Computed values

Task: estimate the r2SCAN+rVV10 result for a surface Si atom (bonded to 3 N, and to F of the adsorbate; 1.5 Å below the adsorbate-free surface's top heavy atom) beside reacted MoF6 (split into F5H2MoN (with NH2 from the slab, with no bond to the surface) and F (on Si)) on β-Si$_3$N$_4$ (0001) with surface densities of 6.0 nm⁻² for NH$_2$ and 6.0 nm⁻² for NH (coverage = 0.67/nm2) (remark: other products may be lower).
Answer: min. Si-N bond distance 1.69 Å, maximum Si–N bond length 1.71 Å and Si–F(ads) bond length 1.60 Å